Simulation summary

formula & space group & case & theory & local magnetic moment on Co [Bohr magnetons] \\
\hline
Ir & Fm-3m, cubic & Co impurity on the (111) surface, unreconstructed vicinal (332) surface, close-packed B-type steps (triangular microfacet), terrace width 12.5 Å, Co adatom in an fcc hollow site on the terrace, one per 8.1 Å of step length & GGA-PBEsol & 1.8 \\